First-principles data

Task: estimate the HSE06 hybrid DFT result for Pd on Si's site in beta-Si3N4 in P63/m (in its lowest form at each charge) (remark: the spin is unsure; not checked against measurements).
Answer: relaxation volume at charge -1, Fermi level at the top of the valence band 11.7 Å^3 and relaxation volume (charge state -1, electron reservoir at the CBM) 9.5 Å^3

Task: estimate the r²SCAN+rVV10 result for polar orthorhombic (Pca21) ZrO2 with Gd on 6.25% of the cation sites and compensating vacancies on 1.56% of the O sites ((111) film at +1% biaxial strain, one quasi-random Zr30Gd2O63 cell, single domain, axis 1 the long one and 3 along the polarization as counted from fluorite) (remark: not checked against measurements).
Answer: piezoelectric tensor component e33 -0.86 C/m², piezoelectric tensor component e31 -1.05 C/m², piezoelectric tensor component e32 -1.69 C/m², piezoelectric tensor component e15 -0.06 C/m² and piezoelectric tensor component e24 0.86 C/m²